DFT results

crystal	space group	system	theory	remark	result
Sc2Mn3Ir	C2/m	(11-1) surface	r²SCAN	-	work function φ 3.75 eV
cobalt diphosphide	P2$_1$/c	-	r²SCAN	-	net magnetization 0.00 μ_B/atom
YV6Sn6	P6/mmm	-	r²SCAN	-	calculated density 7.67 g/cm³; E$_{hull}$ (compound itself excluded from the hull) 8 meV/atom; cohesive energy (E$_{coh}$) 4.24 eV/atom; electronic density of states at the Fermi level N(E$_F$) 0.31 per eV per atom
Ca$_4$TiN$_4$	P$\bar{1}$	neutral vacancy on the nitrogen sublattice (V$_\text{N}$)	r²SCAN	-	vacancy-induced change in total magnetic moment 1 μB
CaAs$_2$O$_6$	P$\bar{3}$1m	-	r²SCAN	-	average volume per atom 11.5 Å³ per atom
half-Heusler HfCoBi	F-43m	-	r²SCAN	-	net magnetization 0.00 μ_B/atom
Co$_4$GeB	Pnma	-	r²SCAN	-	calculated density 8.60 g/cm³; E$_{hull}$ (compound itself excluded from the hull) 83 meV/atom; cohesive energy (E$_{coh}$) 4.88 eV/atom; electronic density of states at the Fermi level N(E$_F$) 0.49 per eV per atom
TeSeO$_4$	Cc	-	derived from HSE06, and from the study of self-trapping (r2SCAN+rVV10, with the carrier's self-interaction removed), with any spin-orbit correction	-	calculated E$_g$ (incl. any SOC shift) − STH level depth 2.73 eV
BaBS$_3$	P1	-	r²SCAN	-	calculated energy gap 2.01 eV
RbYTe$_2$	P6$_3$/mmc	-	r2SCAN+rVV10	-	shear modulus μ 19 GPa; Young's modulus 47 GPa
GeSi2O6	C2	-	r²SCAN	-	net magnetization 0.00 μ_B/atom
ordered In$_{0.75}$Al$_{0.25}$P	I$\bar{4}$2m	-	a search for surface states (r2SCAN+rVV10)	may differ on a face or cut of like energy	calculated extension of empty surface states into the gap from the conduction band edge 0.21 eV; calculated extent of occupied surface states into the band gap 0.01 eV; calculated total extent of surface states into the band gap 0.22 eV
La$_2$Cu$_2$Al	Immm	(1 1 2) surface	r2SCAN+rVV10	-	work function φ 3.31 eV
Y$_3$Zn$_4$Si$_4$	Immm	(1 1 0) surface	r²SCAN	-	surface formation energy 1.00 J m⁻²
Cu$_2$InAlSeS$_3$	P1	(1 1 $\bar{1}$) surface	r2SCAN+rVV10	-	surface formation energy 0.68 J m⁻²
Hf$_3$N	R$\bar{3}$c	(0001) surface	r²SCAN	-	work function φ 4.48 eV
SrCu$_2$O$_2$	I4$_1$/amd	-	r2SCAN+U	-	formation energy per atom -1.61 eV/atom
Ba$_4$CaCuSi$_8$B$_4$O$_{28}$	Fmm2	-	r²SCAN	the magnetic order is undecided	maximum magnetic moment on an individual atom 0.71 μB; μ$_{0M}$ 0.02 T; ferromagnetic stabilization energy relative to the lowest competing magnetic order 0.0 meV per magnetic atom
Sm5Tl2	C2/c	-	r²SCAN	-	K$_0$ 47 GPa
TaReSi	P$\bar{6}$2m	-	r²SCAN	-	average volume per atom 14.7 Å³ per atom
K$_3$NbS$_4$	Pnma	-	derived from HSE06, and from the study of self-trapping (r2SCAN+rVV10, with the carrier's self-interaction removed)	-	calculated bandgap minus the depth of the self-trapped hole (STH) level 2.53 eV
Li2Au4In3	C2/m	(100) surface, slab: large	BEEF-vdW, on RPBE's structures	relaxed again to a volume 8% larger than its try's	adsorption energy ΔE_Cl calculated with the BEEF-vdW functional -1.26 eV
Ti6AlSi	P-6m2	-	r²SCAN	-	formation energy per atom -0.38 eV/atom
TiMo$_7$	P4/mmm	(2 1 0) surface	r²SCAN	-	surface formation energy 3.30 J m⁻²